Relaxed structures from a DFT study of the reaction H2O → OH* + H* (dissociative adsorption) on bare β-Si3N4(0001)

They can include metastable forms, forms that only their symmetry keeps from distorting, and reference structures, such as a clean host or a free molecule. Many lattices were held, and may come from another functional. Learned potentials proposed many of the starting structures, and made any amorphous part.

A slab (20 H, 60 N, 1 O and 45 Si atoms), relaxed in r2SCAN+rVV10 with the first 60 atoms held:
126
Lattice="13.1581 0 0 -6.5791 11.3953 0 0 0 22.5" pbc="T T F"
H 10.907 0.976 6
H 6.859 1.361 6
H 1.971 1.461 6
H 4.328 4.775 6
H 0.28 5.159 6
H 8.55 5.26 6
H -2.251 8.573 6
H 6.859 8.958 6
H 1.971 9.058 6
H 4.546 1.866 6.36
H -0.657 2.727 6.36
H 9.269 3.005 6.359
H -2.033 5.664 6.36
H 5.922 6.525 6.36
H 2.689 6.803 6.359
H 4.546 9.463 6.36
H -0.657 10.323 6.36
H -3.89 10.602 6.359
N 8.772 0 7.197
Si 10.487 0.212 7.197
Si 7.731 1.379 7.197
Si 1.52 2.207 7.197
N -0.203 2.392 7.197
N 4.609 2.426 7.197
N 8.752 2.779 7.197
N 2.193 3.798 7.197
Si 3.908 4.011 7.197
Si 1.152 5.177 7.197
Si 8.099 6.006 7.197
N -1.97 6.225 7.197
N 6.376 6.191 7.197
N 2.173 6.577 7.197
N -4.386 7.597 7.197
Si -2.672 7.809 7.197
Si 7.731 8.975 7.197
Si 1.52 9.804 7.197
N -0.203 9.989 7.197
N 4.609 10.023 7.197
N -4.406 10.375 7.197
N 4.386 0 8.649
N 10.985 1.02 8.649
N 1.97 1.372 8.649
N 6.783 1.406 8.649
Si 5.059 1.591 8.649
Si -1.152 2.42 8.649
Si 9.251 3.586 8.649
N -2.193 3.799 8.649
N 4.406 4.818 8.649
N 0.203 5.205 8.649
N 8.549 5.171 8.649
Si -1.52 5.389 8.649
Si 5.427 6.218 8.649
Si 2.672 7.384 8.649
N 4.386 7.597 8.649
N -2.173 8.617 8.649
N 1.97 8.969 8.649
N 6.782 9.003 8.649
Si 5.059 9.188 8.649
Si -1.152 10.017 8.649
Si -3.908 11.183 8.649
Si 10.489 0.186 10.061
Si 7.745 1.393 10.072
Si 1.491 2.206 10.072
N -0.232 2.355 10.113
N 4.647 2.417 10.109
N 8.743 2.812 10.108
N 2.196 3.797 10.12
Si 3.926 3.981 10.073
Si 1.171 5.2 10.068
Si 8.068 6.003 10.074
N -1.928 6.212 10.113
N 6.343 6.158 10.118
N 2.172 6.607 10.109
N 8.769 7.594 10.118
Si -2.653 7.785 10.075
Si 7.756 9.003 10.065
Si 1.48 9.784 10.123
N -0.235 9.959 10.107
N 4.66 10.017 10.116
N -4.425 10.42 10.111
N 2.198 11.387 10.123
N 10.943 0.994 11.542
N 6.799 1.33 11.526
N 2.018 1.434 11.54
N 0.235 5.113 11.538
N 8.603 5.23 11.545
N -2.265 8.639 11.533
Si 5.077 1.567 11.627
Si -1.164 2.406 11.636
Si 9.244 3.596 11.633
N 10.963 3.786 11.591
N 4.331 4.819 11.553
Si -1.501 5.369 11.633
Si 5.415 6.19 11.646
Si 2.655 7.421 11.618
N 4.391 7.594 11.627
N 6.822 8.943 11.551
N 2.005 9.021 11.577
Si 5.099 9.145 11.569
Si -1.144 10.013 11.65
Si -3.898 11.208 11.631
N -2.197 11.392 11.575
Si 10.323 0.049 12.776
Si 7.922 1.432 12.785
Si 1.331 2.334 12.796
Si 3.873 3.753 12.793
Si 1.375 5.224 12.782
Si 7.937 6.164 12.792
Si -2.659 7.591 12.798
Si -5.164 9.06 12.784
N -0.249 2.367 13.046
N 4.644 2.376 13.041
N 8.759 2.783 13.018
N -1.924 6.188 13.037
N 6.354 6.2 13.042
N 2.218 6.564 13.017
N -0.255 9.916 13.029
N 4.617 10.041 13.003
N -4.405 10.441 13.043
Si 1.36 9.719 13.089
N 2.193 3.771 13.26
N -4.353 7.601 13.252
N 2.137 11.386 13.258
H 4.174 9.426 13.694
H 2.128 7.997 14.221
O 2.129 8.972 14.323

A slab (20 H, 60 N, 1 O and 45 Si atoms), relaxed in r2SCAN+rVV10 with the first 60 atoms held:
126
Lattice="13.1581 0 0 -6.5791 11.3953 0 0 0 22.5" pbc="T T F"
H 10.907 0.976 6
H 6.859 1.361 6
H 1.971 1.461 6
H 4.328 4.775 6
H 0.28 5.159 6
H 8.55 5.26 6
H -2.251 8.573 6
H 6.859 8.958 6
H 1.971 9.058 6
H 4.546 1.866 6.36
H -0.657 2.727 6.36
H 9.269 3.005 6.359
H -2.033 5.664 6.36
H 5.922 6.525 6.36
H 2.689 6.803 6.359
H 4.546 9.463 6.36
H -0.657 10.323 6.36
H -3.89 10.602 6.359
N 8.772 0 7.197
Si 10.487 0.212 7.197
Si 7.731 1.379 7.197
Si 1.52 2.207 7.197
N -0.203 2.392 7.197
N 4.609 2.426 7.197
N 8.752 2.779 7.197
N 2.193 3.798 7.197
Si 3.908 4.011 7.197
Si 1.152 5.177 7.197
Si 8.099 6.006 7.197
N -1.97 6.225 7.197
N 6.376 6.191 7.197
N 2.173 6.577 7.197
N -4.386 7.597 7.197
Si -2.672 7.809 7.197
Si 7.731 8.975 7.197
Si 1.52 9.804 7.197
N -0.203 9.989 7.197
N 4.609 10.023 7.197
N -4.406 10.375 7.197
N 4.386 0 8.649
N 10.985 1.02 8.649
N 1.97 1.372 8.649
N 6.783 1.406 8.649
Si 5.059 1.591 8.649
Si -1.152 2.42 8.649
Si 9.251 3.586 8.649
N -2.193 3.799 8.649
N 4.406 4.818 8.649
N 0.203 5.205 8.649
N 8.549 5.171 8.649
Si -1.52 5.389 8.649
Si 5.427 6.218 8.649
Si 2.672 7.384 8.649
N 4.386 7.597 8.649
N -2.173 8.617 8.649
N 1.97 8.969 8.649
N 6.782 9.003 8.649
Si 5.059 9.188 8.649
Si -1.152 10.017 8.649
Si -3.908 11.183 8.649
Si 10.504 0.182 10.074
Si 7.754 1.395 10.068
Si 1.487 2.198 10.074
N -0.23 2.365 10.113
N 4.653 2.414 10.116
N 8.74 2.821 10.108
N 2.198 3.791 10.13
Si 3.931 3.976 10.072
Si 1.173 5.187 10.053
Si 8.071 6.009 10.071
N -1.924 6.221 10.11
N 6.342 6.153 10.118
N 2.17 6.597 10.112
N 8.77 7.598 10.112
Si -2.656 7.793 10.076
Si 7.745 9.001 10.073
Si 1.485 9.803 10.111
N -0.232 9.957 10.106
N 4.662 10.007 10.121
N -4.422 10.415 10.11
N 2.205 11.394 10.105
N 10.927 1.024 11.544
N 6.82 1.325 11.529
N 2.026 1.418 11.538
N 0.234 5.127 11.518
N 8.613 5.248 11.54
N -2.262 8.639 11.538
Si 5.103 1.551 11.628
Si -1.18 2.411 11.629
Si 9.238 3.607 11.635
N 10.961 3.801 11.587
N 4.317 4.824 11.558
Si -1.518 5.383 11.627
Si 5.417 6.197 11.643
Si 2.672 7.464 11.554
N 4.382 7.589 11.636
N 6.819 8.914 11.553
N 2.005 9.029 11.558
Si -3.882 11.188 11.63
N -2.179 11.38 11.585
Si 5.086 9.186 11.652
Si -1.121 9.999 11.662
Si 7.972 1.439 12.772
Si 1.348 2.297 12.803
Si 3.907 3.734 12.786
Si 1.327 5.119 12.77
Si 7.929 6.162 12.792
Si -2.67 7.592 12.799
Si -5.184 9.061 12.79
Si 3.836 11.376 12.788
N -0.228 2.448 13.03
N 4.657 2.354 13.046
N 8.727 2.835 13.025
N -1.906 6.201 13.039
N 6.346 6.17 13.044
N 2.123 6.542 12.96
N -0.218 9.887 13.035
N -4.4 10.432 13.042
Si 1.405 9.755 13.08
N 4.654 10.012 13.053
N 8.768 0.007 13.221
N 2.221 3.75 13.277
N -4.362 7.598 13.258
H 2.417 6.967 13.838
O 2.148 8.937 14.303
H 3.096 9.167 14.312

A slab (20 H, 60 N, 1 O and 45 Si atoms), relaxed in r2SCAN+rVV10 with the first 60 atoms held:
126
Lattice="13.1581 0 0 -6.5791 11.3953 0 0 0 22.5" pbc="T T F"
H 10.907 0.976 6
H 6.859 1.361 6
H 1.971 1.461 6
H 4.328 4.775 6
H 0.28 5.159 6
H 8.55 5.26 6
H -2.251 8.573 6
H 6.859 8.958 6
H 1.971 9.058 6
H 4.546 1.866 6.36
H -0.657 2.727 6.36
H 9.268 3.005 6.359
H -2.033 5.664 6.36
H 5.922 6.525 6.36
H 2.69 6.803 6.359
H 4.546 9.463 6.36
H -0.657 10.323 6.36
H -3.89 10.602 6.359
N 8.772 0 7.197
Si 10.487 0.212 7.197
Si 7.731 1.378 7.197
Si 1.52 2.207 7.197
N -0.203 2.392 7.197
N 4.609 2.426 7.197
N 8.752 2.779 7.197
N 2.193 3.798 7.197
Si 3.908 4.011 7.197
Si 1.152 5.177 7.197
Si 8.099 6.006 7.197
N -1.97 6.225 7.197
N 6.376 6.19 7.197
N 2.173 6.577 7.197
N -4.386 7.597 7.197
Si -2.672 7.809 7.197
Si 7.731 8.975 7.197
Si 1.52 9.804 7.197
N -0.203 9.989 7.197
N 4.609 10.023 7.197
N -4.406 10.375 7.197
N 4.386 0 8.649
N 10.985 1.02 8.649
N 1.97 1.372 8.649
N 6.782 1.406 8.649
Si 5.059 1.591 8.649
Si -1.152 2.42 8.649
Si 9.251 3.586 8.649
N -2.193 3.798 8.649
N 4.406 4.818 8.649
N 0.203 5.205 8.649
N 8.549 5.171 8.649
Si -1.52 5.39 8.649
Si 5.427 6.218 8.649
Si 2.672 7.384 8.649
N 4.386 7.597 8.649
N -2.173 8.617 8.649
N 1.97 8.969 8.649
N 6.782 9.003 8.649
Si 5.059 9.188 8.649
Si -1.152 10.017 8.649
Si -3.908 11.183 8.649
N 8.776 0.008 10.112
Si 10.506 0.202 10.116
Si 7.747 1.405 10.074
Si 1.49 2.211 10.069
N -0.229 2.366 10.11
N 4.654 2.415 10.114
N 8.739 2.823 10.111
N 2.196 3.801 10.118
Si 3.927 3.98 10.072
Si 1.168 5.205 10.072
Si 8.068 6.009 10.07
N -1.923 6.215 10.115
N 6.345 6.16 10.114
N 2.161 6.62 10.113
N -4.387 7.6 10.114
Si -2.654 7.78 10.072
Si 7.751 9.005 10.067
Si 1.494 9.814 10.069
N -0.232 9.952 10.109
N 4.649 10.016 10.111
N -4.424 10.423 10.114
N 6.816 1.32 11.544
N 2.022 1.445 11.544
N 4.331 4.824 11.546
N 0.243 5.132 11.548
N 8.603 5.246 11.541
N -2.263 8.625 11.544
N 6.81 8.93 11.54
N 2.031 9.045 11.537
N 10.961 0.986 11.589
Si 5.091 1.57 11.635
Si -1.177 2.4 11.623
Si 9.242 3.611 11.636
N 10.962 3.794 11.587
Si -1.495 5.37 11.637
Si 5.408 6.199 11.636
Si 2.657 7.419 11.632
N 4.383 7.591 11.605
Si 5.072 9.158 11.572
Si -1.17 9.998 11.634
Si -3.905 11.213 11.634
N -2.193 11.391 11.585
Si 7.963 1.455 12.798
Si 1.357 2.379 12.787
Si 3.888 3.769 12.795
Si 1.386 5.275 12.792
Si 7.914 6.155 12.792
Si -2.698 7.564 12.791
Si -5.187 9.059 12.774
Si 1.334 9.999 12.761
N -0.224 2.439 13.028
N 4.639 2.38 13.04
N 8.718 2.848 13.026
N -1.932 6.184 13.043
N 6.332 6.194 13.043
N 2.189 6.636 13.045
N -0.245 9.951 13.028
N 4.62 10.024 12.978
N -4.405 10.427 13.036
Si 10.55 0.21 13.093
N 8.773 0.001 13.241
N 2.213 3.814 13.262
N -4.38 7.595 13.253
H 4.512 9.428 13.794
H 11.761 1.617 14.256
O 11.017 0.997 14.412
